DFT results

ordered WSe1.5Te0.5, atomically thin sheet, +1.6% biaxial strain in its plane by HSE06 hybrid DFT -> computed smallest direct gap 1.732 eV